Compound & Theory & Remark & Result \\
\hline
non-crystalline ZrO$_2$-HfO$_2$-Nb$_2$O$_5$ (molar ratio 60:34.7:5.3) & r²SCAN+rVV10 & a learned potential made the glass & mass per unit volume 6.561 g/cc; Young's modulus 130 GPa; mean cation coordination number 6.30; average bond length d$_{avg}$ 2.106 Å; per-atom formation energy -3.58 eV per atom \\
non-crystalline HfO$_2$-SiO$_2$-Al$_2$O$_3$-ZrO$_2$ (molar ratio 59.5:17.3:8.1:15.1) & r²SCAN with HSE06's shift & a learned potential made the glass & calculated Tauc band gap 5.52 eV; refractive index n at λ = 633 nm 1.986 \\
amorphous Si90Ba10 oxide & r²SCAN with HSE06's shift & a learned potential made the glass & calculated Tauc band gap 6.75 eV; refractive index n at λ = 633 nm 1.511 \\
amorphous Hf56Si44 oxide & r²SCAN with HSE06's shift & a learned potential made the glass & calculated Tauc band gap 5.88 eV; refractive index n at λ = 633 nm 1.802 \\
amorphous Hf38Zr29La21Mg12 oxynitride with 40% N & r²SCAN & a learned potential made the glass & zero-frequency dielectric constant 24.1 \\
amorphous In66Sn23Al11 oxide & r²SCAN & a learned potential made the glass & zero-frequency dielectric constant 14.8 \\
non-crystalline Al$_2$O$_3$-SiO$_2$-La$_2$O$_3$ (molar ratio 30.7:57.1:12.1) & HSE06 & a learned potential made the glass & calculated energy gap including band tails 5.75 eV \\
non-crystalline TiO$_2$-WO$_3$-Ta$_2$O$_5$-Nb$_2$O$_5$ (molar ratio 43.2:33.3:14.8:8.6) & r²SCAN+rVV10 & a learned potential made the glass & mass per unit volume 5.374 g/cc; Young's modulus 66.0 GPa; mean cation coordination number 5.34; average bond length d$_{avg}$ 1.903 Å; per-atom formation energy -2.82 eV per atom \\
non-crystalline Se$_{59}$Sb$_{22}$Ge$_{12}$Si$_7$ & r²SCAN & a learned potential made the glass & zero-frequency dielectric constant 14.6 \\
amorphous Si82Mg18 oxynitride with 9% N & a learned potential & - & density (d) 2.422 g/cc; number density (ρ$_N$) 72.76 atoms/nm³; mean cation coordination number 4.093 \\
non-crystalline Si$_{0.86}$Ca$_{0.14}$O$_{1.42}$N$_{0.29}$ & r²SCAN+rVV10 & a learned potential made the glass & mass per unit volume 2.473 g/cc; Young's modulus 82.3 GPa; mean cation coordination number 4.19; average bond length d$_{avg}$ 1.791 Å; per-atom formation energy -2.64 eV per atom \\
non-crystalline C$_{0.75}$H$_{0.25}$ (2.478 g/cm3) & r²SCAN+rVV10 & a learned potential made the glass & Young's modulus 385 GPa; mean number of nearest neighbours 3.51; average bond length d$_{avg}$ 1.501 Å; per-atom formation energy 0.347 eV per atom; p 9.2 GPa \\
non-crystalline Al$_{0.51}$Si$_{0.49}$ON$_{0.49}$ & r²SCAN & a learned potential made the glass & ΔE$_{form}$ -2.334 eV per atom \\
amorphous Si-Mg-O-N (cation ratio Si:Mg = 76:24, N/(N+O) = 0.32) & a learned potential & - & density (d) 2.666 g/cc; number density (ρ$_N$) 80.05 atoms/nm³; mean cation coordination number 4.163 \\
amorphous Ge40Se39Te21 & r²SCAN with HSE06's shift & a learned potential made the glass & refractive index n at λ = 1550 nm 3.315 \\
amorphous Ge31Te36Se33 & r²SCAN with HSE06's shift & a learned potential made the glass & refractive index n at λ = 1550 nm 3.519 \\
a-Ta$_{68}$Hf$_{26}$W$_6$ & r²SCAN & a learned potential made the glass & mass per unit volume 15.47 g/cc; mean number of nearest neighbours 12.6; average bond length d$_{avg}$ 3.024 Å; per-atom formation energy 0.186 eV per atom \\
non-crystalline Nb$_2$O$_5$-Ta$_2$O$_5$-HfO$_2$ (molar ratio 49.5:33.9:16.5) & r²SCAN with HSE06's shift & a learned potential made the glass & calculated Tauc band gap 4.25 eV; refractive index n at λ = 633 nm 2.130 \\
non-crystalline Si$_{0.6}$Ca$_{0.4}$O$_{0.67}$N$_{0.62}$ & r²SCAN+rVV10 & a learned potential made the glass & mass per unit volume 2.889 g/cc; Young's modulus 112 GPa; mean cation coordination number 4.82; average bond length d$_{avg}$ 2.072 Å; per-atom formation energy -2.24 eV per atom \\
amorphous As24Te55Se21 & r²SCAN with HSE06's shift & a learned potential made the glass & refractive index n at λ = 1550 nm 4.127 \\
non-crystalline Bi$_2$O$_3$-Al$_2$O$_3$-TeO$_2$ (molar ratio 40.4:35.1:24.6) & r²SCAN+rVV10 & a learned potential made the glass & mass per unit volume 6.433 g/cc; Young's modulus 65.0 GPa; mean cation coordination number 4.69; average bond length d$_{avg}$ 2.066 Å; per-atom formation energy -2.03 eV per atom \\
non-crystalline Ge$_{31}$Te$_{31}$As$_{25}$Sb$_{13}$ & r²SCAN+rVV10 & a learned potential made the glass & mass per unit volume 5.488 g/cc; Young's modulus 32.8 GPa; mean number of nearest neighbours 3.06; average bond length d$_{avg}$ 2.635 Å; per-atom formation energy 0.0769 eV per atom \\
non-crystalline Se$_{64}$Ge$_{22}$Te$_{14}$ & r²SCAN with HSE06's shift & a learned potential made the glass & refractive index n at λ = 1550 nm 2.718 \\
non-crystalline Al$_{0.57}$Hf$_{0.22}$La$_{0.21}$O$_{1.11}$N$_{0.33}$ & r²SCAN+rVV10 & a learned potential made the glass & mass per unit volume 5.599 g/cc; Young's modulus 132 GPa; mean cation coordination number 5.17; average bond length d$_{avg}$ 2.103 Å; per-atom formation energy -2.97 eV per atom \\
non-crystalline Si$_{0.66}$Y$_{0.34}$O$_{0.93}$N$_{0.6}$ & HSE06 & a learned potential made the glass & calculated energy gap including band tails 4.44 eV \\
non-crystalline In$_2$O$_3$-ZnO-WO$_3$-SnO$_2$ (molar ratio 37:39.7:15.1:8.2) & r²SCAN+rVV10 & a learned potential made the glass & mass per unit volume 6.635 g/cc; Young's modulus 97.1 GPa; mean cation coordination number 5.22; average bond length d$_{avg}$ 2.079 Å; per-atom formation energy -1.81 eV per atom \\
non-crystalline HfO$_2$-Al$_2$O$_3$-Ta$_2$O$_5$ (molar ratio 67.5:19.2:13.2) & r²SCAN+rVV10 & a learned potential made the glass & mass per unit volume 7.511 g/cc; Young's modulus 135 GPa; mean cation coordination number 5.58; average bond length d$_{avg}$ 1.999 Å; per-atom formation energy -3.43 eV per atom \\
non-crystalline Ta$_2$O$_5$-La$_2$O$_3$-Al$_2$O$_3$ (molar ratio 57:32:11) & r²SCAN with HSE06's shift & a learned potential made the glass & calculated Tauc band gap 4.99 eV; refractive index n at λ = 633 nm 2.041 \\
non-crystalline ZrO$_2$-Al$_2$O$_3$ (molar ratio 81:19) & r²SCAN & a learned potential made the glass & zero-frequency dielectric constant 18.8 \\
non-crystalline Te$_{43}$Ge$_{40}$In$_{17}$ & r²SCAN with HSE06's shift & a learned potential made the glass & refractive index n at λ = 1550 nm 4.828 \\
amorphous Zn77Sn23 oxide & r²SCAN+rVV10 & a learned potential made the glass & mass per unit volume 5.877 g/cc; Young's modulus 104 GPa; mean cation coordination number 4.59; average bond length d$_{avg}$ 2.010 Å; per-atom formation energy -1.62 eV per atom \\
amorphous Ge7S82Se11 & r²SCAN & a learned potential made the glass & zero-frequency dielectric constant 5.01 \\